DFT results

LAK gives a freestanding sheet of rhombohedral TaSe2H in R3m (2 monolayers) a computed lowest direct band-gap energy E_dir of 2.826 eV.